DFT results

| Compound | System | Functional | Remark | C 1s XPS peak position on a binding-energy scale zeroed at the adsorbate-free surface's vacuum level and calibrated with one measured line [eV] |
|---|---|---|---|---|
| α-cristobalite SiO2(101) with 2.4 OSiMe3 and 2.4 OH per nm² | C atom (in C5H2F6O2; bonded to H and 2 C) of reacted hexafluoroacetylacetone (enol) (turned into C6H5F6O2 (with CH3 from the slab, on Si)), coverage 0.61 per nm² | PBEsol ΔSCF on r2SCAN+rVV10 geometries | its lab check passed, but had no case like this; one of several forms of this termination; other products may be lower | 289.56 |